Calculated properties

Sr₃Sc₂O₅S [P4/mmm], +0.75% (001) biaxial strain / DFT (PBEsol) / lowest Γ-point phonon frequency excluding acoustic modes (imaginary reported as negative) -28.44 1/cm / average high-frequency dielectric constant 4.660 / static refractive index n(0) averaged over directions 2.159 / ne − no -0.012
BaSrHgAs₂ [Cmc2₁], constrained to the BaSrHgP₂ lattice / DFT (PBEsol) / lowest Γ-point phonon frequency excluding acoustic modes (imaginary reported as negative) 54.08 1/cm
MgTi2C [R3m] / DFT (PBEsol) / lowest Γ-point phonon frequency excluding acoustic modes (imaginary reported as negative) 114.3 1/cm / phonon-limited in-plane resistivity ρab at 300 K 19.11 μΩ cm / phonon-limited electrical resistivity ρc at 300 K 45.54 μΩ cm / e-ph coupling constant 0.247 / electron MFP at 300 K 7.196 nm
ordered Sc₀.₅Ga₀.₅N [R3m], constrained to the ScAlN₂ lattice / r2SCAN meta-GGA / lowest Γ-point phonon frequency excluding acoustic modes (imaginary reported as negative) 64.36 1/cm / average high-frequency dielectric constant 6.002 / static refractive index n(0) averaged over directions 2.450 / ne − no -0.063